DFT results

At the HSE level, monoclinic Ge7Si2C3 [Cm] shows a density of states within about 0.4 eV of the Fermi level of 0.020 states/eV per atom.